First-principles data

Q: What does a mean-field microkinetic model on rev-vdW-DF2 (worse than guessing on published processes) give for thermal ALD of Ru on Ru(0001) from Ru(cymene)(tmm), then O2, then NH3 (doses: 10 Pa for 2 s then 100 Pa for 10 s then 100 Pa for 10 s, with 5 s purges, cymene: p-cymene, tmm: trimethylenemethane) (remark: this model missed its lab check; the model has no sink for the precursor's carbon, so any that stays limits growth; self-limited growth)?
A: The net Ru growth per cycle (300 °C) is 1.4 atoms/nm² and the net Ru growth per cycle (400 °C) is 1.7 atoms/nm².

Q: What does a mean-field microkinetic model on rev-vdW-DF2 (worse than guessing on published processes) give for thermal ALD of RuSi on Ru/Si-terminated CsCl-type RuSi(110) from Ru(Me-amd)2(CO)2, then SiH4, then H2 (doses: 10 Pa for 2 s then 100 Pa for 10 s then 100 Pa for 10 s, with 5 s purges, Me-amd: N,N'-dimethylacetamidinate) (remark: this model missed its lab check; growth from the precursor alone may be false; the model has no sink for the precursor's carbon, so any that stays limits growth; saturation is unsure, as dense layers rebuild the surface; no growth of RuSi, with solid Si3N4 favoured; that may be false, as this functional puts deposition too far uphill)?
A: The net Ru growth per cycle (200 °C) is 0.11 atoms/nm² and the net Si growth per cycle (200 °C) is 0.17 atoms/nm².